Computed values

r²SCANh gives wurtz-stannite Cu2HgSiS4 a calculated smallest valence-to-conduction band separation at the same k-point of 1.45 eV, a calculated band gap with SOC of 1.45 eV, a ρ_calc of 5.23 g/cm^3 and a decomposition energy ΔEd (compound minus competing phases) of -23 meV per atom. As measured, it has a density of 5.2271 g/cm³ (orthorhombic, X-ray density).
HSE06 gives Pr3O4Br (Cmcm) (remark: 4f levels left out) a calculated smallest valence-to-conduction band separation at the same k-point of 5.23 eV.